LAK on r²SCAN geometries gives R3m-phase InGaZnO4 doped on the Zn site at Sn/(Sn + Zn) = 25 at.% (3.1×10²¹ Sn atoms/cm³) (crystal with Ga and Zn in separate layers, periodic array of neutral dopants, at the undoped r2SCAN lattice, site symmetry m, no spin-orbit coupling) (remark: not checked against measurements; the host is distorted throughout the cell; another form is close in energy, and other methods may prefer it) a shift on doping of the lowest level into which the valence band edge splits of -0.724 eV, a spectral weight of the lowest level into which the valence band edge splits of 8 %, a shift on doping of the second-lowest level into which the valence band edge splits of -0.403 eV, a spectral weight of the second-lowest level into which the valence band edge splits of 30 %, a shift on doping of the third-lowest level into which the valence band edge splits of -0.237 eV and a spectral weight of the third-lowest level into which the valence band edge splits of 24 %.
TASK on r²SCAN geometries gives InAlP2, P-4m2 phase, with 3.12% of P replaced by Te (6.8 × 10^20 cm^-3) (ordered alloy, periodic array of neutral dopants, at the undoped r2SCAN lattice, no spin-orbit coupling) (remark: not checked against measurements; the sampled k-points may miss some valleys) a Fermi level above the conduction band edge of 0.168 eV.
harmonic transition-state theory on RPBE//rev-vdW-DF2 gives the reaction SiHCl3* → SiCl3* + H* on Si-terminated TaSi2(10-12) precovered with 7.9 Br per nm² (1.53 nm² cell) (remark: the layer has a lower arrangement that the search missed; the barrier may be too high, as the path starts above the reactants' lowest state; the surface itself rearranges; the layer rearranges into a higher form than its reference, and a lower one may exist; may include a further rebuilding of the surface; may be too fast, as any rise to the separated fragments isn't counted) a log10 of the reaction probability per collision from the gas (300 °C, if the layer doesn't block it) of -30.4.
rev-vdW-DF2 predicts that a 5-atom Bi cluster on β-Si3N4(10-10) with 4.5 NH2 and 4.5 NH per nm² (lowest form found, unreacted with the surface) (remark: the same calculation in r2SCAN+rVV10 missed its lab check) has a binding energy per atom against isolated adatoms (positive if bound) of 1.93 eV, an energy to detach one atom as an isolated adatom of 1.30 eV, a binding energy per atom against free atoms (positive if bound) of 2.26 eV and an energy to split into adsorbed clusters of 3 and 2 atoms of 1.35 eV.
PBEsol ΔSCF on r²SCAN+rVV10 geometries predicts that a surface Hf atom (bonded to 4 O and 2 F, and to N of the adsorbate; 1.0 Å below the adsorbate-free surface's top heavy atom) beside intact adsorbed pyridine on fluorinated m-HfO2(001) with 7.6 bridging F/nm² (coverage 0.95 per nm²) (remark: its lab check passed, but had no case like this; one of several forms of this termination; the surface is metastable, as it has a lower form; less sure for a transition metal in a compound) has a core-level Hf 4f7/2 binding-energy shift (relative to the substrate's own line) of 0.03 eV.
DFT-HSE06 gives arsenic replacing a dangling-bond carbon atom back-bonded to three silicon atoms close to the interface of SiO2 with the polar surfaces of 4H-SiC (1.0 Å into the 4H-SiC from interface 2, the C face, (000-1), of 4H-SiC against SiO2) (remark: one site in one model) a net spin moment (charge state +1) of 1 μB, a length of the As atom's shortest bond, to Si (charge state +1) of 2.284 Å, an intrinsic atomic orbital (IAO) charge of the As atom (charge state +1) of -0.12 e and a largest Hirshfeld spin of one atom, on As (charge state +1) of 0.19 μB.
PBEsol ΔSCF on r²SCAN+rVV10 geometries gives a surface Mo atom (bonded to 10 Mo, and to C of the adsorbate; level with the adsorbate-free surface's top heavy atom; one of 3 alike) beside intact adsorbed CH3 on adsorbate-free Mo(110) (coverage 0.89 per nm²) a core-level Mo 3d5/2 binding energy (from the Fermi level, calibrated to one measured line) of 227.75 eV and a core-level Mo 3d5/2 binding-energy shift (relative to the substrate's own line) of -0.15 eV.
DFT-PBEsol gives the band of the symmetric Ru-O stretch of O bonded to Pt and Ru (one mode per cell) at the reacting site after the step RuO4 → RuO3* + O* on adsorbate-free Pt(111) (1.1 nm² cell) (remark: not checked against measurements; the product may have lower forms) an infrared intensity (per cell, field normal to the surface) of 3.2 km/mol.
RPBE on r²SCAN+rVV10 geometries gives a polar orthorhombic Hf0.5Zr0.5O2(111) thin film (space group Pca2_1) with iridium (111) top and bottom electrodes shorted together (6 cation planes thick, ordered alloy, fcc Ir strained to fit the film, abrupt single-domain model, polarization counted from cubic fluorite, with 1/2 O added for each outermost cation at its top interface, polarized toward the top interface) (remark: the same calculation in HSE06 missed its lab check) an electron barrier (interface that the polarization points away from) of 1.96 eV, an electron barrier (interface that the polarization points toward) of 2.35 eV, a hole barrier (interface that the polarization points away from) of 2.19 eV and a hole barrier (interface that the polarization points toward) of 1.80 eV.
DFT-PBEsol predicts that the band of the Hf-O stretch of O bonded to Hf and two Zr (mixed with the skeletal bend at Zr bonded to seven O; one mode per cell) at the reacting site after the step HfCl4 → HfCl3* + Cl* on bare (-111) surface of monoclinic ZrO2 (1.3 nm² cell) (remark: the product may have lower forms) has a mean length of the stretching bonds of 1.972 Å.
r²SCAN+rVV10 predicts that a gain peak (mostly the rock of CH3 bonded to N; the higher in wavenumber of 2 such) in the infrared difference spectrum (after less before, reacting groups only, field normal to the surface, 20 cm-1 line width) of the step Hf(NMe2)4 → Hf(NMe2)3* + NMe2* on adsorbate-free Ir(111) (1.0 nm² cell) (remark: not checked against measurements; the product may have lower forms) has an infrared intensity gained (per cell, as that of one line of the same height) of 10 km/mol.
DFT (LDA) predicts that Ce-doped polar orthorhombic HfO2 (Pca2₁) with Ce on 12.5% of cation sites (clamped to the polar phase's (001) plane at -2% biaxial strain, in its own lowest orientation, one quasi-random Hf28Ce4O64 cell) (remark: not checked against measurements) has a shortest edge of the pseudocubic cell of 4.932 Å, a middle edge of the pseudocubic cell of 5.114 Å and a longest edge of the pseudocubic cell of 5.244 Å.
DFT-r2SCAN gives C on O's site next to interstitial K in α-quartz SiO2 (P3221) (net spin 1 μB at charge +2 and 2 μB at charge +1, in a metastable form at charge +1) (remark: it has rearranged away from the named sites; a lower electronic state was found; such energies were too low in their lab check) a vertical emission energy if radiative (electron capture at charge +2) of 1.41 eV and a vertical photoionization energy (hole release from charge +2) of 5.19 eV.
HSE06 on r²SCAN geometries predicts that an H atom (neighbours Ga at 1.62 Å (which has 4 O), In at 2.07 Å (6 O); nearest O at 2.35 and 2.58 Å) at an O vacancy with one H 3.4 Å away (charge 0; as H on metal; the missing O was bonded to 2 In and 2 Ga; the metals nearest to the vacant site are In at 2.2 Å, In at 2.3 Å, Zn at 2.4 Å, In at 2.7 Å and Ga at 3.2 Å) in In-Ga-Zn oxide (amorphous, 2:3:1 metal atomic ratio) (remark: a learned potential made the glass; this form is never the stable one in HSE06) has a net s spin on the atom (in its PAW sphere) of 0.001 electrons.
DFT-r2SCAN predicts that a Zn atom (bonded to 4 O; to 5 O without the defect; 2.93 Å from the defect) at interstitial H (charge -1; as a hydroxyl; nearest metals Zn at 2.3 Å, Zn at 2.4 Å, Zn at 2.5 Å, In at 2.9 Å and Zn at 2.9 Å) in In-Ga-Zn oxide (amorphous, 5:1:6 metal atomic ratio) (remark: such values missed their lab check; a learned potential made the glass; it may ionize in a larger cell; metals trap two of the electrons, and in HSE06 such forms are almost never as stable as charge +1; includes a lasting rearrangement of the glass) has a quadrupole coupling C_Q of ⁶⁷Zn of 37.4 MHz and a field-gradient asymmetry η of 0.46.
r²SCAN+rVV10 predicts that the reaction OH* + H* → H2O(g) (recombinative desorption) at two neighbouring top atoms (In-OH and In-H) on H-terminated InN(0001) apart from the reaction site (H on three top atoms in four, 1.30 nm² cell) (remark: this method missed its lab check on barriers; a structure isn't fully relaxed; its electronic state is in doubt; the surface rearranged as it relaxed) has a reverse barrier (from the adsorbed products) of 0.83 eV.